{"formula": "CaCdAsH", "sg": "P6_3mc", "case": "same cell size and shape as CaCdPH", "xc": "PBEsol+D3(BJ)-ATM", "lowest zone-centre optic mode frequency (negative when imaginary) [cm⁻¹]": 68.88, "average ε∞": 9.712, "static refractive index n(0) averaged over directions": 3.116}
{"formula": "RuAu", "sg": "P4/nmm", "case": "on the lattice of NiAu", "xc": "HSE", "remark": "doubtful: it relaxed to a cell whose proportions differ from the given one's by over 8%", "N(E) within ~0.2 eV of EF [states/eV per atom]": 0.735, "average Fermi velocity [10⁵ m/s]": 4.639}
{"formula": "TiW2CN2", "sg": "Amm2", "xc": "r²SCAN", "calculated band gap [eV]": 0.00}
{"formula": "Zn3Al", "sg": "I4/mmm", "xc": "HSE", "average volume per atom [Å^3/atom]": 15.7}